We ran RPBE on rescaled r2SCAN geometries on a freestanding NW (wire axis ∥ [110], D = 0.55 nm) of cobalt silicide (CoSi) (P2_13, #198) (14 atoms per unit cell, composition Co7Si7) (remark: partly reconstructed from the ideal cut) and found that its DOS at E_F is 1.03 states/(eV atom).
When a freestanding NW (wire axis ∥ [110], D = 0.82 nm) of tungsten silicide (WSi2) (I4/mmm, #139) (18 atoms per unit cell, composition W6Si12) is calculated with PBEsol + non-self-consistent spin-orbit coupling on rescaled r2SCAN geometries (remark: partly reconstructed from the ideal cut), the DOS at E_F is 0.522 states/(eV atom).
We ran RPBE on rescaled r2SCAN geometries on a free-standing (111) nanofilm (thickness 4.05 nm) of Au (Fm-3m, #225) (17 monolayers) and found that its DOS at E_F is 0.302 states/(eV atom).
We ran PBEsol on randomly distributed H interstitials in intermetallic Al3Sc (Pm-3m, #221) (5.8 per 100 host lattice sites, initially placed at the site picked by a machine-learned interatomic potential) (remark: the interstitials may not be on their most stable site) and found that its DOS at E_F is 0.34 states/(eV atom).
When a freestanding NW (wire axis ∥ [100], D = 1.55 nm) of Ag (Fm-3m, #225) (45-atom repeat unit) is calculated with r2SCAN, the DOS at E_F is 0.249 states/(eV atom).
We ran PBEsol on rescaled r2SCAN geometries on a free-standing 1.11 nm thick (0001) film of MoP (P-6m2) (7 atomic layers, both faces Mo-terminated, with 5.5 O atoms/nm² adsorbed in an ordered layer on the top face) and found that its DOS at E_F per conductor atom is 0.807 states/(eV atom).
We ran r2SCAN on PBEsol geometries on randomly placed C atoms on N sites in ZrN (Fm-3m) (5.8 per 100 lattice sites, or 12% of the N sites) and found that its DOS at E_F is 0.33 states/(eV atom).
When a freestanding NW (wire axis ∥ [100], D = 0.76 nm) of titanium silicide (TiSi) (Pnma, #62) (20 atoms per unit cell, composition Ti10Si10) is calculated with RPBE on rescaled r2SCAN geometries (remark: functionals differ widely on its moments), the DOS at E_F is 0.682 states/(eV atom).
When a free-standing (111) nanofilm (thickness 1.11 nm) of Ir (Fm-3m, #225) (5 atomic layers thick, top surface covered by an ordered nitrogen overlayer at 7.8 atoms nm⁻²) is calculated with RPBE on rescaled r2SCAN geometries, the DOS at E_F per conductor atom is 1.24 states/(eV atom).
We ran r2SCAN on a free-standing (100) nanofilm (thickness 1.48 nm) of titanium nitride (TiN) (Fm-3m, #225) (7 monolayers) and found that its DOS at E_F is 0.432 states/(eV atom).
When a freestanding NW (wire axis ∥ [001], D = 0.62 nm) of rhodium silicide (RhSi) (Pnma, #62) (14 atoms per unit cell, composition Rh7Si7) is calculated with PBEsol on rescaled r2SCAN geometries, the DOS at E_F is 0.194 states/(eV atom).
We ran PBEsol on random substitution of tantalum by copper in tantalum nitride (Ta2N) (P-3m1, #164) (concentration 5% on the tantalum sublattice, 3.0 per 100 sites overall) and found that its DOS at E_F is 0.39 states/(eV atom).
When a free-standing 0.47 nm diameter [100] nanowire of RuSi (Pm-3m) (4 atoms per repeat, as Ru2Si2) is calculated with r2SCAN, the DOS at E_F is 0.691 states/(eV atom).
When ZrAl in the amorphous state (amorphized by a melt-quench cycle) is calculated with r2SCAN on PBEsol geometries (remark: a learned potential made the glass), the DOS at E_F is 0.70 states/(eV atom) and the energy above the Cmcm crystal is 0.209 eV/atom.
When randomly distributed Ti vacancies in titanium silicide (TiSi2) (Fddd, #70) (concentration 36% on the titanium sublattice, 11.9 per 100 sites overall) is calculated with LDA on PBEsol geometries, the DOS at E_F is 0.45 states/(eV atom).
We ran r2SCAN on PBEsol geometries on random substitution of titanium by aluminum in intermetallic TiAl (P4/mmm, #123) (concentration 24% on the titanium sublattice, 11.8 per 100 sites overall) and found that its DOS at E_F is 0.57 states/(eV atom).
We ran PBEsol on rescaled r2SCAN geometries on a free-standing (0001) nanofilm (thickness 3.02 nm) of Os (P6_3/mmc, #194) (14 monolayers) and found that its DOS at E_F is 0.628 states/(eV atom).
We ran RPBE on rescaled r2SCAN geometries on a freestanding NW (wire axis ∥ [100], D = 1.24 nm) of tantalum arsenide (TaAs) (I4_1md, #109) (24 atoms per unit cell, composition Ta12As12) (remark: partly reconstructed from the ideal cut; its moments gain little, and may vanish with more k-points) and found that its DOS at E_F is 0.531 states/(eV atom).
We ran PBEsol + non-self-consistent spin-orbit coupling on rescaled r2SCAN geometries on a free-standing (110) nanofilm (thickness 4.01 nm) of Mo (Im-3m, #229) (18 monolayers) and found that its DOS at E_F is 0.642 states/(eV atom).
We ran r2SCAN on PBEsol geometries on random substitution of copper by silicon in Cu (Fm-3m, #225) (defect-to-lattice-site ratio 12.0:100) and found that its DOS at E_F is 0.28 states/(eV atom).
When a free-standing (001) nanofilm (thickness 0.6 nm) of platinum silicide (PtSi) (Pnma, #62) (8-atomic-layer slab, Si-terminated on both sides, unrelaxed spacing of 0.66 Å to the subsurface Pt layer) is calculated with PBEsol + non-self-consistent spin-orbit coupling on rescaled r2SCAN geometries, the DOS at E_F is 0.492 states/(eV atom).
When a free-standing (110) nanofilm (thickness 3.99 nm) of intermetallic CoAl (Pm-3m, #221) (20 monolayers) is calculated with RPBE on rescaled PBEsol geometries, the DOS at E_F is 0.394 states/(eV atom).
We ran r2SCAN on a free-standing (110) nanofilm (thickness 0.63 nm) of intermetallic RhAl (Pm-3m, #221) (3 monolayers) and found that its DOS at E_F is 0.482 states/(eV atom).
We ran PBEsol on randomly distributed Ru vacancies in intermetallic RuAl (Pm-3m, #221) (concentration 12% on the ruthenium sublattice, 6.1 per 100 sites overall) and found that its DOS at E_F is 0.76 states/(eV atom).